First-principles data

DFT (PBEsol) run on monoclinic Fe₃PtNi₈ in C2/m, monoclinic finished: magnetic moment = 1.19 μB per atom
GFN1-xTB (tight binding) run on trigonal W₃MoS₄Se₄ in P3m1, trigonal, +2.4% strain applied along the [11̄00] axis (remark: doubtful) finished: electron effective mass = 1.02 electron masses
HSE03 run on emplectite CuBiS₂, (001) plane strained biaxially by +3.6% finished: calculated band gap = 0.89 eV; vs measured: unstrained CuBiS2 (Pnma): band gap = 1.65 eV (approximate value)
DFT (PBEsol) run on trigonal Pt₄AlTlP₃I₃ in P3m1, trigonal, -1.5% strain applied along the [0001] axis finished: density of states within about 0.4 eV of the Fermi level = 0.421 states/eV per atom, energy relative to the unstrained cell = 0.443 meV/atom, uniaxial stress, positive in tension = -0.557 GPa
DFT (PBE) run on hexagonal Zr₆AlSb in P6̄m2, hexagonal, under an applied pressure of 7.5 GPa finished: volume = 20.3 Å³ per atom
revPBE run on tetragonal Mg₄In₂SbAs in P4/mmm, tetragonal finished: formation energy = -0.13 eV per atom
DFT (PBE) run on tetragonal HfZrSe₄ in P4/nbm, tetragonal (remark: doubtful) finished: hole mass (harmonic mean over directions) = 0.199 m_e
DFT (PBEsol) run on cubic TaW₃ in Fm3̄m, cubic finished: volume = 16.0 Å³ per atom
DFT (PBEsol) run on rhombohedral Ag₄Se₃ in R3̄m, rhombohedral finished: lattice constant a = 4.027 Å, lattice constant c = 29.99 Å, density = 7.907 g/cm³, mean distance to the nearest neighbour = 2.696 Å
PET-OMat-S (machine-learned potential) run on orthorhombic VPdNi in Imm2, orthorhombic finished: bulk modulus = 190 GPa
PET-OMAD-S (machine-learned potential) run on rhombohedral CdMg₃SSe₃ in R3m, rhombohedral finished: volume = 25.7 Å³ per atom
DFT (PBEsol) run on tetragonal Mn₂PdZn in P4/mmm, tetragonal finished: density of states within about 0.4 eV of the Fermi level = 0.804 states/eV per atom, largest spin moment on one atom = 3.518 μB
RPBE run on orthorhombic La₂LuTaO₇ in Cmmm, orthorhombic (remark: doubtful: it includes the strain energy of another functional's geometry) finished: formation energy = -3.14 eV per atom
DFT (PBE) run on GeAs₂STe₃, free-standing 2D crystal (remark: doubtful) finished: electron affinity = 4.02 eV
SevenNet-l3i5 (machine-learned potential) run on orthorhombic Ti₂TaNbAl₁₂ in Pmmm, orthorhombic, +2% strain applied along the [100] axis finished: volume = 16.0 Å³ per atom
DFT (r2SCAN) run on monoclinic TiNb₂TaC₄ in P2/m, monoclinic finished: shortest distance from Ta to its first shell of neighbours = 2.210 Å, longest distance from Ta to its first shell of neighbours = 2.214 Å
DFT (PBE) run on W3Co3GeSi2 in P-62m finished: density = 12.12 g/cm³, mean distance to the nearest neighbour = 2.386 Å, lattice constant a = 6.055 Å, lattice constant c = 3.699 Å, mean distance from the W site to its 7 nearest neighbours = 2.609 Å
DFT (PBEsol) run on monoclinic ScAu₂FeO₄ in C2/m, monoclinic finished: largest spin moment on one atom = 3.748 μB
PBE+D3(BJ) run on In3GaTeSe3 in P3m1, -1.2% uniaxial strain along [1-100] finished: mean transverse strain = 0.338 %
PET-OMAD-S (machine-learned potential) run on tetragonal SnGeO₄ in P4̄2₁m, tetragonal finished: volume = 10.8 Å³ per atom
DFT (PBEsol) run on monoclinic In₅P₃As₂ in Cm, monoclinic, uniaxial strain ∥ [010]: +2.4%, transverse dimensions constant finished: energy relative to the unstrained cell = 5.051 meV/atom, uniaxial stress, positive in tension = 2.478 GPa
DFT (PBE) run on Zr3Si3N8 in R3 finished: volume = 12.0 Å³ per atom
DFT (PBEsol) run on fluorite-type lutetium dihydride, (001) plane strained biaxially by -3% finished: density of states within about 0.2 eV of the Fermi level = 0.190 states/eV per atom, mean Fermi velocity = 7.235 10⁵ m/s, energy relative to the unstrained cell = 9.426 meV/atom, mean in-plane stress, positive in tension = -4.921 GPa
MACE-MPA-0 (machine-learned potential) run on TiSiC2 in P3m1, +1.6% biaxial strain in the (11-20) plane, other dimensions held (remark: without LO-TO splitting) finished: highest zone-center phonon = 624 cm⁻¹